TiVSi4 (titanium vanadium silicide) in #38
functional: PET-OMat-S (machine-learned potential)
ΔEf: -0.43 eV atom⁻¹